{"compound": "ZrAuAl", "space_group": "P63mc, no. 186", "system": "keeping the ZrAuGa lattice", "method": "r2SCAN+SOC", "DOS near EF (about ±0.2 eV) [states/eV per atom]": 0.267}
{"compound": "MgY3C", "space_group": "Pm-3m, no. 221", "method": "SCAN", "DOS near EF (about ±0.2 eV) [states/eV per atom]": 1.244}
{"compound": "NbRh2Al", "space_group": "P4/mmm, no. 123", "method": "r2SCAN+rVV10", "DOS near EF (about ±0.2 eV) [states/eV per atom]": 0.507, "mean carrier speed at the Fermi energy [10⁵ m/s]": 6.074, "unscreened plasma energy averaged over polarisation directions [eV]": 6.406, "ab-plane unscreened plasma frequency [eV]": 6.298, "unscreened plasma frequency along c [eV]": 6.617, "directionally averaged resistivity–mean free path product [10⁻¹⁶ Ω m²]": 8.364}
{"compound": "CoCuAl2", "space_group": "Cmme, no. 67", "system": "keeping the IrCuAl2 lattice", "method": "MS0", "DOS near EF (about ±0.2 eV) [states/eV per atom]": 0.119}
{"compound": "B20 NiSi", "space_group": "P213, no. 198", "system": "under uniaxial strain of +2.4% in the [111] direction, other dimensions fixed", "method": "LDA", "DOS near EF (about ±0.2 eV) [states/eV per atom]": 0.344, "energy relative to the unstrained structure [meV atom⁻¹]": 6.092, "applied uniaxial stress (σ > 0 for tension) [GPa]": 7.126}
{"compound": "LaNi3Zn2", "space_group": "P6/mmm, no. 191", "method": "PBEsol", "DOS near EF (about ±0.2 eV) [states/eV per atom]": 0.489, "unscreened plasma energy averaged over polarisation directions [eV]": 4.383, "ab-plane unscreened plasma frequency [eV]": 3.391, "unscreened plasma frequency along c [eV]": 5.884, "directionally averaged resistivity–mean free path product [10⁻¹⁶ Ω m²]": 13.23, "product of resistivity and electron mean free path in the ab plane [10⁻¹⁶ Ω m²]": 18.55}
{"compound": "Sc2ZrN", "space_group": "Immm, no. 71", "method": "HSE06", "DOS near EF (about ±0.2 eV) [states/eV per atom]": 0.587, "mean carrier speed at the Fermi energy [10⁵ m/s]": 3.396}
{"compound": "L12 TiPd3", "method": "revTPSS", "DOS near EF (about ±0.2 eV) [states/eV per atom]": 0.529, "mean carrier speed at the Fermi energy [10⁵ m/s]": 2.162}